Calculations on thermal ALD of Al3Sc on Al/Sc-terminated Al3Sc(111) from ScCp3, then AlI3, then H2 (doses: 10 Pa for 2 s then 100 Pa for 10 s then 100 Pa for 10 s, with 5 s purges) with a mean-field microkinetic model on optB88-vdW//rev-vdW-DF2 (worse than guessing on published processes) (remark: this model missed its lab check; the precursor already loosens a ligand as it lands; the model has no sink for the precursor's carbon, so any that stays limits growth; no growth of Al3Sc, with solid ScI3 favoured; that may be false, as this functional puts deposition too far uphill) yield a net GPC (Al, 100 °C) of 0.00 atoms/nm² and a net GPC (Sc, 100 °C) of 0.00 atoms/nm². Calculations on thermal ALD of CuAl2 on Al-terminated θ-CuAl2(001) from Cu(hfac)(vtms), then Al(CH3)3 (doses: 10 Pa for 2 s then 100 Pa for 10 s, with 5 s purges, hfac: hexafluoroacetylacetonate, vtms: vinyltrimethylsilane, SiC5H12) with a mean-field microkinetic model on optB88-vdW//rev-vdW-DF2 (worse than guessing on published processes) (remark: this model missed its lab check; the model has no sink for the precursor's carbon, so any that stays limits growth; saturation is unsure, as dense layers rebuild the surface; no growth of CuAl2, with solid Al2O3 favoured; that may be false, as this functional puts deposition too far uphill) yield a net GPC (Al, 100 °C) of 0.00 atoms/nm², a net GPC (Cu, 100 °C) of 0.00 atoms/nm², a net GPC (Al, 200 °C) of 0.00 atoms/nm² and a net GPC (Cu, 200 °C) of 0.00 atoms/nm². Calculations on thermal ALD of CoAl on Al/Co-terminated CoAl(110) from Co2(CO)8, then Al(N(CH3)2)3, then H2 (doses: 10 Pa for 2 s then 100 Pa for 10 s then 100 Pa for 10 s, with 5 s purges) with a mean-field microkinetic model on rev-vdW-DF2 (worse than guessing on published processes) (remark: this model missed its lab check; growth from the precursor alone may be false; the model has no sink for the precursor's carbon, so any that stays limits growth; by-products leave only because the model's crowding weakens their binding; unlimited, CVD-like growth from an endless supply of gas, off the film's composition, with solid C favoured) yield a net GPC (Al, 100 °C) of 0.00 atoms/nm², a net GPC (Co, 100 °C) of 6.6 atoms/nm², a net GPC (Al, 200 °C) of 3.5 atoms/nm², a net GPC (Co, 200 °C) of 5900 atoms/nm², a net GPC (Al, 300 °C) of 280 atoms/nm² and a net GPC (Co, 300 °C) of 170000 atoms/nm². With a mean-field microkinetic model on rev-vdW-DF2 (worse than guessing on published processes), we obtain for thermal ALD of TiAl on Al-terminated γ-TiAl(110) from TiCpCl3, then AlCl3, then H2 (doses: 10 Pa for 2 s then 100 Pa for 10 s then 100 Pa for 10 s, with 5 s purges) (remark: this model missed its lab check; the model has no sink for the precursor's carbon, so any that stays limits growth; saturation is unsure, as dense layers rebuild the surface; etching, with solid TiC favoured; that may be false, as this functional puts deposition too far uphill; the amount may depend on the film's assumed reach) a net GPC (Al, 300 °C) of -3.3 atoms/nm² and a net GPC (Ti, 300 °C) of -3.3 atoms/nm². Calculations on thermal ALD of Al3Ti on Al-terminated Al3Ti(110) from Ti(N(CH3)2)2Cl2, then AlCl3, then H2 (doses: 10 Pa for 2 s then 100 Pa for 10 s then 100 Pa for 10 s, with 5 s purges) with a mean-field microkinetic model on RPBE//rev-vdW-DF2 (worse than guessing on published processes) (remark: this model missed its lab check; growth from the precursor alone may be false; the model has no sink for the precursor's carbon, so any that stays limits growth; saturation is unsure, as dense layers rebuild the surface; etching; that may be false, as this functional puts deposition too far uphill; the amount may depend on the film's assumed reach) yield a net GPC (Al, 300 °C) of -11 atoms/nm², a net GPC (Ti, 300 °C) of -3.8 atoms/nm², a net GPC (Al, 400 °C) of -11 atoms/nm² and a net GPC (Ti, 400 °C) of -3.8 atoms/nm². Calculations on thermal ALD of RuAl on Al-terminated RuAl(100) using Ru(acac)3 followed by AlCl₃ and then H₂ (doses: 10 Pa for 2 s then 100 Pa for 10 s then 100 Pa for 10 s, with 5 s purges, acac: acetylacetonate) with a mean-field microkinetic model on optB88-vdW//rev-vdW-DF2 (worse than guessing on published processes) (remark: this model missed its lab check; the model has no sink for the precursor's carbon, so any that stays limits growth; saturation is unsure, as dense layers rebuild the surface; no growth of RuAl, with solid Al2O3 favoured; that may be false, as this functional puts deposition too far uphill; not yet steady) yield a net GPC (Al, 200 °C) of 0.00 atoms/nm² and a net GPC (Ru, 200 °C) of 0.00 atoms/nm². With a mean-field microkinetic model on optB88-vdW//rev-vdW-DF2 (worse than guessing on published processes), we obtain for three-step thermal ALD of Al₃Ta with Ta(CH₃)₃Cl₂, Al(CH₃)₃ and H₂ pulses, in that order, on Al-terminated Al₃Ta(110) (doses: 10 Pa for 2 s then 100 Pa for 10 s then 100 Pa for 10 s, with 5 s purges) (remark: this model missed its lab check; growth from the precursor alone may be false; the model has no sink for the precursor's carbon, so any that stays limits growth; saturation is unsure, as dense layers rebuild the surface; no growth of Al3Ta, with solid TaC favoured; that may be false, as this functional puts deposition too far uphill; not yet steady) a net GPC (Al, 300 °C) of 0.12 atoms/nm² and a net GPC (Ta, 300 °C) of 0.013 atoms/nm². Calculations on thermal NiAl ALD (substrate: Al/Ni-terminated NiAl(110), first pulse: CpNi(NO), second pulse: Al(C₂H₅)₃) (doses: 10 Pa for 2 s then 100 Pa for 10 s, with 5 s purges) with a mean-field microkinetic model on optB88-vdW//rev-vdW-DF2 (worse than guessing on published processes) (remark: this model missed its lab check; the model has no sink for the precursor's carbon, so any that stays limits growth; no growth of NiAl, with solid AlN favoured; that may be false, as this functional puts deposition too far uphill; not yet steady) yield a net GPC (Al, 300 °C) of 0.012 atoms/nm² and a net GPC (Ni, 300 °C) of 0.00 atoms/nm². Calculations on the RhAl film grown by thermal ALD from successive RhH(PF₃)₄, AlI₃ and H₂ exposures, in that order, on Al/Rh-terminated RhAl(110) (doses: 10 Pa for 2 s then 100 Pa for 10 s then 100 Pa for 10 s, with 5 s purges) with a mean-field microkinetic model on r2SCAN+rVV10//rev-vdW-DF2 (worse than guessing on published processes) (remark: this model missed its lab check; growth from the precursor alone may be false; unlimited, CVD-like growth from an endless supply of gas, with solid Rh2P favoured; not yet steady) yield a net GPC (Al, 200 °C) of 0.15 atoms/nm² and a net GPC (Rh, 200 °C) of 0.15 atoms/nm².